Task: estimate the PBEsol on r2SCAN+rVV10 geometries result for CdTiO3 crystallized in a perovskite lattice (stress-free, space group Pna21, pseudocubic axes a ≤ b ≤ c) (remark: not checked against measurements).
Answer: mean Born effective charge of Cd along a 2.59 e, mean Born effective charge of Cd along b 2.59 e, mean Born effective charge of Cd along c 2.63 e, mean Born effective charge of Ti along a 6.94 e, mean Born effective charge of Ti along b 6.94 e and mean Born effective charge of Ti along c 6.62 e